With GGA-PBEsol, we obtain for the In_{Ge} defect (site 7 of 10) in Ge₅SiC [Imm2] (In doping level: 5%) a density of states within about 0.4 eV of the Fermi energy of 0.152 states/eV per atom.
With EAM (force field), we obtain for the (3 1 1) surface plane of auricupride (AuCu₃) (4.5 Å thick layer) a surface energy γ of 1.5 J m-2.
With SOGGA, we obtain for Pb₄Sn₃S₇ [C2] a calculated E_gap (HOMO-LUMO) of 0.000 eV.
Calculations on the V_{Ru}⁰ defect in LaRu₂Zn₂C [P4/mmm] (cell size N_atoms = 24) with MS-PBEl yield a density of states within about 0.4 eV of the Fermi energy of 0.474 states/eV per atom.
Calculations on LaPtNi₄ [Cmmm] with HSE yield a calculated band gap of 0.0 eV.
Calculations on a neutral Nb vacancy (site 3 of 3) in Nb3Mo4 [R3m] (28-atom cell, Mo-rich) with GGA-PBEsol yield a defect formation energy of 3.9 eV.
Calculations on Cu2Al [I41/amd] with GGA-PBEsol yield a density of states within about 0.4 eV of the Fermi energy of 0.244 states/eV per atom.
Calculations on the Mo_{Al} defect in chalcopyrite silver aluminum telluride (on 1 of 8 sublattice sites) with r²SCAN+rVV10 yield a total magnetization of the cell of 1 μ_B and a maximum site-projected spin moment of 0.789 μ_B.
With r²SCAN+rVV10, we obtain for LaCoSb₂ [P4/nmm] a density of states within about 0.2 eV of the Fermi energy of 0.487 states/eV per atom, a spin polarization around the Fermi energy of -26.04 % and a maximum site-projected spin moment of 1.354 μ_B.
Calculations on the V_{O}⁰ defect (site 6 of 8) in Mg₃In₂SnO₈ [Cm] (pure-element reservoirs, 28-atom supercell) with optB86b-vdW (remark: doubtful: it includes the strain energy of another functional's geometry) yield a defect formation energy of 3.8 eV.
With GGA-PBEsol, we obtain for RbBaBr3 [Pmmn] (remark: without LO-TO splitting) an ω_max(Γ) of 135 cm-1.
With SOGGA, we obtain for a neutral Pt-on-Ga antisite in FePt2Ga [I4/mmm] (32-atom cell, from the pure elements) (remark: doubtful: it includes the strain energy of another functional's geometry) a defect formation energy of 0.6 eV.
Calculations on Cu substituting for Mn in BaMnFeAs2 [I-4m2] (1 in 5) with GGA-PBEsol (remark: doubtful) yield a density of states within about 0.4 eV of the Fermi energy of 0.726 states/eV per atom, a spin polarization around the Fermi energy of 3.79 %, a total magnetization of the cell of 3.222 μ_B and a maximum site-projected spin moment of 2.376 μ_B.
With HSE, we obtain for the (010) surface of Ir2MnTe6 [C2/m] (5.9 Å film) a magnetic moment of 0.4 μB/atom.
With DFT-LDA, we obtain for the (10-10) UHg₂ surface [P6/mmm] (17.6 Å thick layer) a magnetic moment of 1.0 μB/atom.
Calculations on the (0 0 1) TaAsTe surface [Immm] (12.9 Å thick layer) with r²SCAN+SOC (remark: doubtful) yield a density of states within about 0.2 eV of the Fermi energy of 0.579 states/eV per atom.
With HSE, we obtain for TiCoAgAl [P4mm] (remark: doubtful: it includes the strain energy of another functional's geometry) an enthalpy of formation of -0.1 eV per atom.
With r²SCAN, we obtain for the Cu_{Ni} defect (site 2 of 7) in PtNi₇Ge₅Si₃ [Pm] (on 1 of 14 sublattice sites) a density of states within about 0.4 eV of the Fermi energy of 0.306 states/eV per atom.
With r²SCAN, we obtain for RhCo4Ga5 [P4/mmm] (remark: doubtful) a cell volume per atom of 12 Å³ per atom.
Calculations on VFe₂Sn₂Pb [Cmmm] with r²SCAN yield a density ρ of 8.537 g/cm3, a nearest-neighbor distance averaged over all atoms of 2.711 Å, a unit cell dimension a of 5.385 Å, a b-axis length of 9.793 Å, a c of 4.479 Å and an average distance d_avg from Sn to the 6 nearest atoms of 2.749 Å.
Calculations on W₅Al₆ [Cmmm] with vdW-DF-cx yield a density of states within about 0.4 eV of the Fermi energy of 0.540 states/eV per atom.
Calculations on MoPd₃Se₈ [R-3] with AM05 yield a density of states within about 0.4 eV of the Fermi energy of 0.597 states/eV per atom.
Calculations on LuSc₃CS₃ [Amm2] with TM (remark: doubtful: it includes the strain energy of another functional's geometry) yield an alloy formation enthalpy from the Cmmm parent compounds Sc₄CS₃ and Lu₄CS₃ of -3.217 meV/atom.
With GGA-PBEsol, we obtain for the (11-20) CaPtGa surface [P-6m2] (10.7 Å thick layer) a density of states within about 0.2 eV of the Fermi energy of 0.592 states/eV per atom.